DFT results

At the r²SCAN+rVV10 level, the 121Sb Mössbauer spectrum of bismuth antimonide (BiSb) (space group P2/m) shows a Sb isomer shift δ (vs. InSb) of -2.30 mm/s, a signed quadrupole coupling constant (QCC) of Sb of 3.11 mm/s, an electric field gradient Vzz at Sb of -7.10 ×10²¹ V/m² and an antimony electric field gradient (EFG) asymmetry parameter of 0.82. At the r²SCAN+rVV10 level, the 121Sb Mössbauer spectrum of Cs2KInSb2 (cesium potassium indium antimonide) (space group Ibam) shows a Sb isomer shift δ (vs. InSb) of 0.44 mm/s, a signed quadrupole coupling constant (QCC) of Sb of 11.42 mm/s, an electric field gradient Vzz at Sb of -26.1 ×10²¹ V/m² and an antimony electric field gradient (EFG) asymmetry parameter of 0.16. According to r2SCAN, the 121Sb Mössbauer spectrum of Ti2Pd9Sb (titanium palladium antimonide) (space group P4/mmm) has a Sb isomer shift δ (vs. InSb) of 0.79 mm/s, a signed quadrupole coupling constant (QCC) of Sb of -1.43 mm/s, an electric field gradient Vzz at Sb of 3.27 ×10²¹ V/m² and an antimony electric field gradient (EFG) asymmetry parameter of 0.00. At the r2SCAN level, the 121Sb Mössbauer spectrum of Ca2Cu2SbP (space group P-6m2) shows a Sb isomer shift δ (vs. InSb) of 2.31 mm/s, a signed quadrupole coupling constant (QCC) of Sb of -1.95 mm/s, an electric field gradient Vzz at Sb of 4.44 ×10²¹ V/m² and an antimony electric field gradient (EFG) asymmetry parameter of 0.00.